First-principles data

Q: What does PET-OMAD-S (machine-learned potential) give for Al6Zn2Sc3Hf (space group R3m, rhombohedral)?
A: The bulk modulus B is 92 GPa.